Simulation summary

Calculations on IrPtAl4 [C2/m] with r2SCAN meta-GGA yield a mean distance d_avg of the 12 nearest atoms from the Pt site of 2.737 Å.
Calculations on Pt2Cu [C2/c] with r2SCAN meta-GGA yield a mean distance d_avg of the 12 nearest atoms from the Pt site of 2.720 Å.
With r2SCAN meta-GGA, we obtain for PdPt3Ag [C2/c] a mean distance d_avg of the 12 nearest atoms from the Pt site of 2.798 Å.